DFT results

a free-standing (101) film of 6 cation layers cut from polar orthorhombic (Pca21) HfO2, polar axis c, 1×2 cell, with 1 × (O²⁻ added on the positive face and O²⁻ taken off on the negative face) per 73 Å² cell / PBEsol on r²SCAN+rVV10 geometries (remark: not checked against measurements) / surface energy γ (mean of both faces): 1.75 J/m2 / energy with respect to the bulk monoclinic (P21/c) phase: 723.5 meV per cation / parent bulk phase energy with the monoclinic (P21/c) bulk set to zero: 60.0 meV per cation / reaction energy ΔE_r for placing charges on the bare slab's two surfaces (per pair, exothermic if negative): -1.797 eV / ΔE_vac (P+ surface minus P− surface): 0.25 eV
a free-standing (001) film of 6 cation layers cut from monoclinic (P21/c) Hf0.5Zr0.5O2, Hf and Zr in alternate planes, bare / HSE06 on r²SCAN+rVV10 geometries (remark: not checked against measurements) / surface energy γ (mean of both faces): 1.54 J/m2 / energy with respect to the bulk monoclinic (P21/c) phase: 426.5 meV per cation / parent bulk phase energy with the monoclinic (P21/c) bulk set to zero: 0.1 meV per cation / magnitude of the vacuum-level step across the film: 0.10 eV
free-standing (112) slab of tetragonal (P42/nmc) ZrO2 with 8 cation layers, indices referred to a 3.6 × 3.6 × 5.2 Å cell, 1 O adsorbed as peroxide per 37 Å² surface cell on each side / r²SCAN on r²SCAN+rVV10 geometries (remark: not checked against measurements) / surface energy γ (mean of both faces, relative to the crystal and free O2 at 0 K): 1.50 J/m2 / E_form from bulk monoclinic P21/c and free molecular O2 at 0 K: 511.3 meV per cation / parent bulk phase energy with the monoclinic (P21/c) bulk set to zero: 79.8 meV per cation / E_ads per O bound as peroxide (vs. bare film + O2, negative if favorable): -0.499 eV / magnitude of the vacuum-level step across the film: 0.00 eV